DFT results

According to optB88-vdW//rev-vdW-DF2, the reaction Ir(C2H4)2(Cp)* → Ir(C2H4)2* + (Cp)* on Ir(211) precovered with 5.5 H per nm² (lateral cell area: 1.82 nm²) (remark: the same calculation in rev-vdW-DF2 missed its lab check on clean surfaces' barriers; an adsorbate's ring lies on the surface, and has nearly left its metal; the barrier may be far too high, as the path may not begin at the reactant's lowest pose) has an intrinsic activation energy of the surface step, from the adsorbed reactant of 1.31 eV.